Computed values

- monoclinic Zr₈Ni₉Si₇ [Cm]: DFT (r2SCAN) average energy of a set of vacancies 1.96 eV
- orthorhombic Nb₃GaSi₅ [Cmcm]: DFT (r2SCAN) average energy of a set of vacancies -0.43 eV
- Hf2OsAl3 [P63/mmc]: DFT (r2SCAN) average energy of a set of vacancies 2.29 eV
- tetragonal ScNi₄As₂ [P4₂/mnm]: DFT (r2SCAN) average energy of a set of vacancies 1.06 eV
- monoclinic Zr₃NiSi₃ [C2/m]: DFT (r2SCAN) average energy of a set of vacancies 2.32 eV
- tetragonal Fe₆AlGe [P4/mmm]: DFT (r2SCAN) average energy of a set of vacancies 1.50 eV
- cubic V₃Mn₄Al [Im-3m]: DFT (r2SCAN) average energy of a set of vacancies 2.46 eV
- orthorhombic SrNi₂Al₃ [Cmcm]: DFT (r2SCAN) average energy of a set of vacancies 1.91 eV
- Zr2FeAl3 [P63/mmc]: DFT (r2SCAN) average energy of a set of vacancies 2.27 eV
- hexagonal NbWSi [P-62m]: DFT (r2SCAN) average energy of a set of vacancies 2.40 eV
- BaMgSn [P4/nmm]: DFT (r2SCAN) average energy of a set of vacancies 1.64 eV
- hexagonal Ti₃Mn₂Si₃ [P6₃/mcm]: DFT (r2SCAN) average energy of a set of vacancies 1.96 eV